{"formula": "Ta₂MoReS₄Te₄", "sg": "#6", "xc": "PBE+D3(BJ)", "average distance between Mo and its 2 nearest neighbours [Å]": 2.422, "average distance between Ta and its 2 nearest neighbours [Å]": 2.440}